Calculated properties

| Formula | Symmetry | System | Theory | Result |
|---|---|---|---|---|
| In$_{3}$As$_{2}$Sb | P6$_{3}$mc | - | vdW-DF-cx | calculated HOMO-LUMO energy gap ΔE$_{HL}$ 0.000 eV |
| AgAuS | P2$_{1}$/m | As$_{\mathrm{S}}$ center, 1 in every 12 substituted | r²SCAN+D3(BJ) | calculated HOMO-LUMO energy gap ΔE$_{HL}$ 0.000 eV; calculated maximum bandgap in the neighbourhood of the Fermi energy 0.206 eV |
| CdZn$_{3}$Se$_{4}$ | P$\bar{4}$m2 | Sb$_{\mathrm{Se}}$ center (next to 4 Zn), 1 in every 16 substituted | HSE | calculated HOMO-LUMO energy gap ΔE$_{HL}$ 0.000 eV |
| YScN2 | C2 | S substituting for N (site 1 of 3), 1 in 24 | rev-vdW-DF2 | calculated HOMO-LUMO energy gap ΔE$_{HL}$ 0.000 eV |